Calculated properties

Calculations on C on N's site next to C on N's site in wurtzite AlN [P63mc] (charge +3, spin 1/2, about Cs symmetry, nucleus: Al with 3 N at 1.85 Å and 1 C at 2.24 Å, 3.15 Å from the atom with the most spin, mean of 2 alike) with HSE (remark: the isotropic part lacks core polarization) yield a ²⁷Al Fermi contact coupling A_iso of 6.87 MHz and a ²⁷Al dipolar hyperfine coupling b (A_∥ = a_iso + 2b) of 2.77 MHz.